Simulation summary

compound, space group, case, method, remark, result, experimental value
TaAlO4, I41md, -, SCAN0, -, computed minimum direct band gap 5.329 eV, -
InCu4Lu, F-43m, -, BEEF-vdW, -, density of states within about 0.2 eV of the Fermi energy 0.138 states/eV per atom; G_VRH 52.56 GPa; Young's modulus E in the Hill approximation 133.4 GPa; elastic constant C11 154.2 GPa; elastic constant C12 66.96 GPa; elastic constant C44 59.52 GPa, -
CdLuAsS, R3m, -, r2SCAN meta-GGA, without LO-TO splitting, top zone-centre optical mode 285 1/cm, -
WRbF6, R-3, on the lattice of RbCrF6, DFT (PBEsol), "doubtful: the cells may be in different spin or electronic states, so their differences needn't come from the stated change", density of states within about 0.2 eV of the Fermi energy 1.920 states/eV per atom, -
BiAlBa2O6, Fm-3m, -, r2SCAN+D3(BJ), -, volume 13.3 Å3/atom, -
Nb2Ru2CN, Imm2, -, DFT (PBEsol), -, lowest zone-centre optic mode frequency (negative when imaginary) -117.3 1/cm, -
MgPtAgIn, F-43m, -, DFT-LDA, -, density of states within about 0.2 eV of the Fermi energy 0.284 states/eV per atom; avg. Fermi velocity v_F 11.79 10⁵ m/s, -
In3GaAlN5, Cm, at 4 GPa, DFT (PBEsol), -, volume 13.2 Å3/atom, -
ZnAgAsO4, I-4, +0.75% biaxial strain in the (001) plane, r2SCAN meta-GGA, -, strain energy 0.279 meV per atom; average in-plane stress (tensile positive) 0.413 GPa, -
ZrTi3C2S2, P3m1, -, SevenNet-0 (machine-learned potential), -, lowest zone-centre optic mode frequency (negative when imaginary) 96.40 1/cm, -
chalcopyrite GaCuTe2, -, +3% uniaxial strain along [100], DFT (PBEsol), -, "strain energy 3.603 meV per atom; uniaxial stress (+ tensile, − compressive) 1.480 GPa", -
hexagonal ZnS, -, "+2% biaxial strain in the (10-10) plane, other dimensions held", HSE06 hybrid DFT, -, computed minimum direct band gap 3.037 eV, "unstrained ZnS (2H, P63mc): band gap = 3.91 eV (2 K, gap at Gamma)"
SnAl2GaCo4, Pmmm, -, r2SCAN+rVV10, -, net magnetic moment μ 0.26 Bohr magnetons per atom, -
ZnLiCsSe2, I-4m2, -, HSE06 hybrid DFT, -, electron effective mass 0.22 mₑ, -
LaAuO2, R-3m, -, r2SCAN meta-GGA, -, lowest zone-centre optic mode frequency (negative when imaginary) 82.49 1/cm, -
PtBaSbGe2, Fmm2, -, HSE06 hybrid DFT, -, computed band gap 0.00 eV, -